Computed values

[HISS+SOC] CuPbAsO4(001) surface in P-1, slab thickness = 15.0 Å: theoretical band gap = 3.09 eV
[r2SCAN] ScInS2(11-20) surface in P6_3/mmc, slab thickness = 5.5 Å: theoretical band gap = 1.25 eV
[PBEsol] Ca3Sn(10-11) surface in P6_3/mmc, slab thickness = 8.2 Å: theoretical band gap = 0.00 eV
[PBEsol0] InAl3As3Sb in Cm: theoretical band gap = 1.55 eV
[GLLB-SC] L-Mg2NF(001) surface, slab thickness = 7.5 Å: theoretical band gap = 4.58 eV
[HSE06] Mg2Cd2S3Te in R3m: theoretical band gap = 1.39 eV
[HSE06] La2Pt2SbP in P3m1: theoretical band gap = 0.00 eV
[HSE06] Rh2ZnIn2(100) surface in P4/mbm, slab thickness = 6.5 Å: theoretical band gap = 0.00 eV
[PBEsol] Au4InGa2, film, in (10-11) orientation,, film thickness ~11 Å, plane indexed on the ordered lattice, Al replacing the outermost Ga atoms: theoretical band gap = 0.00 eV
[HSE06] Nb5Mo4Cu(110) surface in P4/mmm, slab thickness = 9.1 Å: theoretical band gap = 0.00 eV
[HSE06] Ti4RhAg in P4/mmm, (110) surface, 8.5 Å film: theoretical band gap = 0.00 eV
[HSE06] Au5Ag4Al in P4/mmm, (110) surface, 8.3 Å film: theoretical band gap = 0.00 eV
[HSE06] Ba3SiS5 in P-43m: theoretical band gap = 3.87 eV
[SOGGA] BaBiSb in C2/c: theoretical band gap = 0.00 eV
[HSE06] MnFeB3 in Cmcm: theoretical band gap = 0.00 eV
[HSE06] ZrIrCuAl(110) surface in F-43m, slab thickness = 4.4 Å: theoretical band gap = 0.00 eV